Simulation summary

| Crystal | Method | Remark | Total (electronic + ionic) dielectric constant of the film's bulk phase along the interface normal | Clamped-ion bulk permittivity of the film material in the film thickness direction |
|---|---|---|---|---|
| trigonal GeO2(10-10) on Pt(111) | r2SCAN+rVV10 | this method missed its lab check | 6.02 | 2.99 |
| LaOBr(001) on Ni(110) | r2SCAN+rVV10 | this method missed its lab check | 11.1 | 4.27 |